| compound | theory | work of separation W_sep [J/m^2] | shortest nearest-neighbour distance across the interface [Å] | interfacial dipole shift [eV] |
|---|---|---|---|---|
| InAs(110) [F-43m] covered by GeS(100) [Pnma] | r2SCAN+rVV10 | 0.326 | 3.12 | 0.0385 |